Formula	Case	Functional	Remark	Result
breaking of the In-As bond in a cluster model of InAs, In(OH)$_{2}$(H$_{2}$O)-AsH$_{2}$, on reaction with HF in the aqueous phase	no extra explicit H2O, [etchant] = 1 M, pathway where the new group coordinates to the metal first	ωB97M-V/C-PCM//B3LYP-D4	this method missed its lab check; the metal has fewer neighbors than in many solids, so may react far more easily than its film; the metal may hold too few waters; ωB97M-V's barriers on metals are below measured ones	Δ‡G at 25 °C (greatest increase from the reactants or any preceding local minimum, counting those off the path) 147.3 kJ/mol; log10 of the per-bond transition state theory rate in s⁻¹ at 25 °C in 1 M etchant -13.0
aqueous cleavage of the Si-Si bond of SiF$_{3}$-SiH$_{2}$PH$_{2}$ (a cluster model of phosphorus-doped silicon) by OH⁻	associative pathway, 3 additional explicit waters, etchant concentration 1 mol/L	ωB97M-V/C-PCM//B3LYP-D4	this method missed its lab check	Gibbs free energy barrier at 25 °C (largest rise from the reactants or any preceding minimum) 63.6 kJ/mol; log10 of the per-bond transition state theory rate in s⁻¹ at 25 °C in 1 M etchant 1.7
the aqueous cleavage of the Si-O bond of Si(OSiH3)2Cl-OSiH3 (a cluster model of SiO2) by water (helped by H3PO4)	3 further explicit waters, etchant at 1 mol/L, associative path	ωB97M-V/C-PCM//B3LYP-D4	this method missed its lab check; a structure keeps a stray imaginary mode	Gibbs free energy barrier at 25 °C (largest rise from the reactants or any preceding minimum) 68.8 kJ/mol; log10 of the per-bond transition state theory rate in s⁻¹ at 25 °C in 1 M etchant 0.7
wet-etch step in which HF and H$_{3}$O⁺ in water jointly break the In-N bond of the InN cluster model In(NH$_{2}$)$_{2}$(NH$_{3}$)-NHIn(NH$_{2}$)$_{2}$(NH$_{3}$)	reactants plus 3 explicit H2O, preformed etchant complex conc. 1 M, incoming group attaches to the metal first	ωB97M-V/C-PCM//B3LYP-D4	this method missed its lab check; the metal has fewer neighbors than in many solids, so may react far more easily than its film; the metal may hold too few waters; ωB97M-V's barriers on metals are below measured ones; forms with a further bridge, which can be much lower, were left out	Gibbs free energy barrier at 25 °C (largest rise from the reactants or any preceding minimum) 83.1 kJ/mol; log₁₀(k$_{TST}$/s⁻¹) per bond (25 °C, [preassociated etchant] = 1 M) -1.8
aqueous-phase hydrolysis of the Si-N linkage by H$_{3}$O⁺ in the Si(OH)$_{3}$-N(CH$_{3}$)SiH$_{3}$ cluster representing SiCN	associative pathway, 3 additional explicit waters, etchant concentration 1 mol/L	r2SCAN-D4/SMD//B3LYP-D4	this method missed its lab check; ωB97M-V's Si-N barriers are far below those from measured etch rates	Gibbs free energy barrier at 25 °C (largest rise from the reactants or any preceding minimum) 30.5 kJ/mol; log10 of the per-bond transition state theory rate in s⁻¹ at 25 °C in 1 M etchant 7.5
oxidation of the Ge–Si bond in SiGe (modeled by the cluster GeH$_{2}$(OH)-SiH$_{3}$) by H$_{2}$O$_{2}$ combined with HCl in aqueous solution	3 extra waters included explicitly, relative to the preassociated etchant at 1 M, multistep oxidation path	LC-ωPBE-D3(BJ)/SMD//B3LYP-D4	this method missed its lab check; ωB97M-V's barriers for Ge and SiGe are far above those from measured etch rates	Gibbs free energy barrier at 25 °C (largest rise from the reactants or any preceding minimum) 123.2 kJ/mol; log₁₀(k$_{TST}$/s⁻¹) per bond (25 °C, [preassociated etchant] = 1 M) -8.8
Ge(SiH$_{3}$)(OH)$_{2}$-SiH$_{3}$ + H$_{2}$O$_{2}$ reaction in water (Ge–Si bond oxidation, cluster model of SiGe)	no further explicit waters, etchant at 1 mol/L, an alternative to the lowest path found, multistep oxidation	DLPNO-CCSD(T)/CBS//B3LYP-D4 plus ωB97M-V/SMD solvation	this method missed its lab check; ωB97M-V's barriers for Ge and SiGe are far above those from measured etch rates	Gibbs free energy barrier at 25 °C (largest rise from the reactants or any preceding minimum) 127.8 kJ/mol
breaking of the Si-O bond in a cluster model of SiO$_{2}$, Si(OSiH$_{3}$)(OH)$_{2}$-OSiH$_{3}$, on reaction with H$_{3}$PO$_{4}$ in the aqueous phase	1 extra explicit H2O, 1 M etchant, associative mechanism	PBE0-D3(BJ)/SMD//B3LYP-D4	this method missed its lab check	Gibbs free energy barrier at 25 °C (largest rise from the reactants or any preceding minimum) 76.0 kJ/mol; log10 of the per-bond transition state theory rate in s⁻¹ at 25 °C in 1 M etchant -0.5
the aqueous cleavage of the In-N bond of In(OH)2(H2O)-NHIn(OH)2(H2O) (a cluster model of InN) by HF	3 further explicit waters, etchant at 1 mol/L, a path on which the metal first binds the new group	ωB97M-V/SMD//B3LYP-D4	this method missed its lab check; the metal has fewer neighbors than in many solids, so may react far more easily than its film; the metal may hold too few waters; ωB97M-V's barriers on metals are below measured ones; forms with a further bridge, which can be much lower, were left out	Gibbs free energy barrier at 25 °C (largest rise from the reactants or any preceding minimum) 58.1 kJ/mol; log10 of the per-bond transition state theory rate in s⁻¹ at 25 °C in 1 M etchant 2.6
the aqueous cleavage of the In-O bond of In(OH)F(H2O)-OIn(OH)2(H2O) (a cluster model of In2O3) by acid hydrolysis with H3O⁺	3 further explicit waters, etchant at 1 mol/L, hydrolysis	r2SCAN-D4/SMD//B3LYP-D4	this method missed its lab check; the metal has fewer neighbors than in many solids, so may react far more easily than its film; the metal may hold too few waters; ωB97M-V's barriers on metals are below measured ones; forms with a further bridge, which can be much lower, were left out	Gibbs free energy barrier at 25 °C (largest rise from the reactants or any preceding minimum) 39.4 kJ/mol; log10 of the per-bond transition state theory rate in s⁻¹ at 25 °C in 1 M etchant 5.9
wet-etch step in which HF and H$_{3}$O⁺ in water jointly break the Ge-O bond of the GeO$_{2}$ cluster model Ge(OGeH$_{3}$)$_{2}$(OH)-OGeH$_{3}$	extra explicit H2O: 3, etchant: 1 mol/L, preassociated, mechanism: associative, path: alternative to lowest found	LC-ωPBE-D3(BJ)/SMD//B3LYP-D4	this method missed its lab check	Gibbs free energy barrier at 25 °C (largest rise from the reactants or any preceding minimum) 42.9 kJ/mol
the aqueous cleavage of the Ti-O bond of TiF3-OTi(OH)3 (a cluster model of TiO2) by HF2⁻	3 further explicit waters, etchant at 1 mol/L, a second alternative to the lowest path found, a path on which the metal first binds the new group	ωB97M-V/C-PCM//B3LYP-D4	this method missed its lab check; the metal has fewer neighbors than in many solids, so may react far more easily than its film; the metal may hold too few waters; ωB97M-V's barriers on metals are below measured ones; forms with a further bridge, which can be much lower, were left out	Gibbs free energy barrier at 25 °C (largest rise from the reactants or any preceding minimum) 78.5 kJ/mol
aqueous cleavage of the Si-Si bond of Si(OH)2-Si on an edge of a ten-atom cage cut from silicon and capped with H, as on a (100) face (a cluster model of silicon) by acid hydrolysis with H3O⁺	3 additional explicit water molecules, 1 M etchant, direct pathway without adduct formation	PBE0-D3(BJ)/SMD//B3LYP-D4	this method missed its lab check; probably too high, as the hydronium must stay beside the bond	Gibbs free energy barrier at 25 °C (largest rise from the reactants or any preceding minimum) 117.3 kJ/mol; log10 of the per-bond transition state theory rate in s⁻¹ at 25 °C in 1 M etchant -7.7
attack of aqueous H$_{3}$PO$_{4}$ that severs the Zn–O bond of Zn(OH)(H$_{2}$O)$_{2}$–OZn(OH)(H$_{2}$O)$_{2}$ (a molecular model of indium, gallium, zinc or tin oxides such as IGZO or ITO)	3 additional explicit water molecules, 1 M etchant, pathway in which the metal first binds the incoming group	ωB97M-V/C-PCM//B3LYP-D4	this method missed its lab check; the metal has fewer neighbors than in many solids, so may react far more easily than its film; the metal may hold too few waters; ωB97M-V's barriers on metals are below measured ones; forms with a further bridge, which can be much lower, were left out	Gibbs free energy barrier at 25 °C (largest rise from the reactants or any preceding minimum) 30.1 kJ/mol; log10 of the per-bond transition state theory rate in s⁻¹ at 25 °C in 1 M etchant 7.5
Si-C bond breaking by aqueous F⁻ etchant on SiC or SiCO (both represented by the SiF$_{3}$-CH$_{2}$CH$_{2}$SiH$_{3}$ cluster)	3 added explicit waters, c(etchant) = 1 mol/L, associative path instead of the lowest path located	ωB97M-V/SMD//B3LYP-D4	this method missed its lab check	Gibbs free energy barrier at 25 °C (largest rise from the reactants or any preceding minimum) 136.4 kJ/mol
aqueous oxidation of the Si-As bond of Si(OH)3-AsH2 (a cluster model of arsenic-doped silicon) by peracetic acid	3 further explicit waters, etchant at 1 mol/L, a second alternative to the lowest path found, multistep oxidation	PBE0-D3(BJ)/SMD//B3LYP-D4	this method missed its lab check	Gibbs free energy barrier at 25 °C (largest rise from the reactants or any preceding minimum) 80.5 kJ/mol
reaction of the HF$_{2}$⁻ anion with SiF$_{3}$–OSiH$_{3}$ (model compound for SiO$_{2}$) that cleaves the Si–O linkage in water	no extra explicit waters, [etchant] = 1 mol/L, by an associative mechanism	DLPNO-CCSD(T)/CBS//B3LYP-D4 plus ωB97M-V/SMD solvation	this method missed its lab check; with so few waters the barrier may be far off	Gibbs free energy barrier at 25 °C (largest rise from the reactants or any preceding minimum) 70.4 kJ/mol; log10 of the per-bond transition state theory rate in s⁻¹ at 25 °C in 1 M etchant 0.5